Simulation summary

MgIn₂HfO₆ (R3, No. 146) was studied in HSE, where its theoretical minimum direct band gap equals 4.265 eV.